First-principles data

compound; system; method; remark; core-level Ru 3d5/2 binding energy (from the Fermi level, calibrated to one measured line) [eV]; core-level Ru 3d5/2 binding-energy shift (relative to the substrate's own line) [eV]
pristine ruthenium (0001) substrate; "surface Ru atom (bonded to H and 9 Ru; level with the adsorbate-free surface's top heavy atom) beside intact adsorbed Zr(NEtMe)4, adsorbed at a surface density of 0.63 × 10¹⁴ per cm²"; PBEsol ΔSCF on r2SCAN+rVV10 geometries; its lab check passed, but had no case like this; 279.71; -0.28